Calculations on CaCu2Zn3 (P6/mmm) with r2SCAN+rVV10 yield a formation energy of -0.23 eV per atom.
Calculations on ZnSb2O6 (P42/mnm) with r²SCAN yield a formation energy of -1.59 eV per atom.